Simulation summary

Task: estimate the r²SCAN result for the (010) surface of InGaAl2N4 (C2/m) (7.5 Å film).
Answer: average distance from each atom to its closest neighbor 1.996 Å, film thickness (nucleus to nucleus) 6.404 Å and minimum nearest-neighbour distance 1.883 Å

Task: estimate the r²SCAN result for hexagonal CaAuAl(10-10) surface (P-62m, no. 189) (12.3-Å-thick slab).
Answer: average distance from each atom to its closest neighbor 2.783 Å, film thickness (nucleus to nucleus) 11.35 Å and minimum nearest-neighbour distance 2.668 Å

Task: estimate the r²SCAN result for tetragonal BaNiSi(100) surface (P4/nmm, no. 129) (6.0-Å-thick slab).
Answer: average distance from each atom to its closest neighbor 2.558 Å, film thickness (nucleus to nucleus) 4.635 Å and minimum nearest-neighbour distance 2.207 Å

Q: What does r²SCAN give for tetragonal La3ScZn4(110) surface (P4/mmm, no. 123) (7.4-Å-thick slab)?
A: The average distance from each atom to its closest neighbor is 3.030 Å, the film thickness (nucleus to nucleus) is 5.202 Å and the minimum nearest-neighbour distance is 2.781 Å.

Q: What does GGA-PBEsol give for hexagonal Mn5Si(10-10) surface (P-62m, no. 189) (14.7-Å-thick slab) (remark: doubtful)?
A: The average distance from each atom to its closest neighbor is 2.379 Å, the film thickness (nucleus to nucleus) is 13.57 Å and the minimum nearest-neighbour distance is 2.275 Å.

Q: What does r²SCAN give for the (010) surface of MgPdF4 (Cmmm) (6.7 Å film)?
A: The average distance from each atom to its closest neighbor is 2.073 Å, the film thickness (nucleus to nucleus) is 5.844 Å and the minimum nearest-neighbour distance is 1.990 Å.

Q: What does r2SCAN+D3(BJ) give for a freestanding sheet of rhombohedral AcFBrI (R3m, no. 160) (thickness of 3 layers)?
A: The average distance from each atom to its closest neighbor is 2.926 Å, the geometric thickness (center to center of the outermost atoms) is 19.23 Å and the average layer-to-layer distance is 7.485 Å.

Task: estimate the r²SCAN result for hexagonal Ti2Co3Ge(10-10) surface (P63/mmc, no. 194) (12.5-Å-thick slab).
Answer: average distance from each atom to its closest neighbor 2.417 Å, film thickness (nucleus to nucleus) 11.33 Å and minimum nearest-neighbour distance 2.215 Å

Task: estimate the GGA-PBEsol result for a film, in (100) orientation, of TaAsO5 (ca. 10 Å thick, in the ordered crystal's own setting, outermost O sites occupied by Se).
Answer: average distance from each atom to its closest neighbor 1.810 Å, geometric thickness (center to center of the outermost atoms) 10.89 Å and nearest-neighbour separation between a substitutional atom and the host film 2.190 Å

Task: estimate the GGA-PBEsol result for a film, in (010) orientation, of Ni5Al (parent-cubic {110} orientation, thickness of about 11 Å, with replacement of the outermost nickel by cobalt).
Answer: average distance from each atom to its closest neighbor 2.416 Å, geometric thickness (center to center of the outermost atoms) 9.740 Å and nearest-neighbour separation between a substitutional atom and the host film 2.388 Å

Task: estimate the r²SCAN result for monoclinic MgIrO4(001) surface (P21/c, no. 14) (5.0-Å-thick slab).
Answer: average distance from each atom to its closest neighbor 1.876 Å, film thickness (nucleus to nucleus) 4.292 Å and minimum nearest-neighbour distance 1.788 Å

Task: estimate the HSE06 result for orthorhombic Ga5N2P2As(100) surface (Imm2, no. 44) (7.3-Å-thick slab).
Answer: average distance from each atom to its closest neighbor 2.126 Å, film thickness (nucleus to nucleus) 6.955 Å and minimum nearest-neighbour distance 1.907 Å

Task: estimate the rVV10 result for a freestanding sheet of trigonal MnS2 (manganese disulfide) (P-3m1, no. 164) (thickness of 3 layers).
Answer: average distance from each atom to its closest neighbor 2.354 Å, geometric thickness (center to center of the outermost atoms) 13.76 Å and average layer-to-layer distance 5.550 Å

Task: estimate the r²SCAN result for tetragonal Ta8W(100) surface (I4/mmm, no. 139) (14.7-Å-thick slab).
Answer: average distance from each atom to its closest neighbor 2.768 Å, film thickness (nucleus to nucleus) 12.83 Å and minimum nearest-neighbour distance 2.678 Å

Q: What does r²SCAN give for the (11-20) surface of MgCuAs (P3m1) (6.2 Å film)?
A: The average distance from each atom to its closest neighbor is 2.436 Å, the film thickness (nucleus to nucleus) is 4.736 Å and the minimum nearest-neighbour distance is 2.328 Å.

Q: What does HSE06 give for monoclinic RhNbO4(001) surface (P2/c, no. 13) (7.7-Å-thick slab)?
A: The average distance from each atom to its closest neighbor is 1.902 Å, the film thickness (nucleus to nucleus) is 6.781 Å and the minimum nearest-neighbour distance is 1.813 Å.

Q: What does r²SCAN give for the (11-20) surface of Be6NiZn (R-3m) (7.3 Å film)?
A: The average distance from each atom to its closest neighbor is 2.194 Å, the film thickness (nucleus to nucleus) is 6.571 Å and the minimum nearest-neighbour distance is 2.148 Å.

Q: What does GGA-PBEsol give for a film, in (100) orientation, of BaGa3Al (thickness ≈ 11 Å, Mg substituted for the outermost Al)?
A: The average distance from each atom to its closest neighbor is 2.778 Å, the geometric thickness (center to center of the outermost atoms) is 9.802 Å and the nearest-neighbour separation between a substitutional atom and the host film is 2.728 Å.

Q: What does r²SCAN give for orthorhombic PdNiGeSi(100) surface (Pmn21, no. 31) (8.3-Å-thick slab)?
A: The average distance from each atom to its closest neighbor is 2.330 Å, the film thickness (nucleus to nucleus) is 6.834 Å and the minimum nearest-neighbour distance is 2.203 Å.

Task: estimate the r²SCAN result for the (010) face of monoclinic ZrGeO4 (zirconium germanate) (P21/c, no. 14) (4.7-Å-thick slab).
Answer: average distance from each atom to its closest neighbor 1.857 Å, film thickness (nucleus to nucleus) 4.271 Å and minimum nearest-neighbour distance 1.802 Å

Task: estimate the r²SCAN result for monoclinic Ca3RhSn3(110) surface (C2/m, no. 12) (8.4-Å-thick slab).
Answer: average distance from each atom to its closest neighbor 2.832 Å, film thickness (nucleus to nucleus) 7.824 Å and minimum nearest-neighbour distance 2.554 Å

Q: What does r²SCAN give for the (100) surface of In5N2PAs2 (Imm2) (7.8 Å film)?
A: The average distance from each atom to its closest neighbor is 2.302 Å, the film thickness (nucleus to nucleus) is 7.179 Å and the minimum nearest-neighbour distance is 2.082 Å.

Task: estimate the r²SCAN result for a freestanding sheet of Pt3S2Te3Se.
Answer: average distance from each atom to its closest neighbor 2.501 Å, geometric thickness (center to center of the outermost atoms) 3.308 Å, lattice parameter along the a axis 3.771 Å, b lattice parameter 19.52 Å, average distance from Se to its 3 nearest neighbors 2.543 Å and average distance from Te to its 3 nearest neighbors 2.665 Å

Task: estimate the r²SCAN result for orthorhombic CrMoAs2(010) surface (Pmc21, no. 26) (6.2-Å-thick slab).
Answer: average distance from each atom to its closest neighbor 2.420 Å, film thickness (nucleus to nucleus) 4.854 Å and minimum nearest-neighbour distance 2.385 Å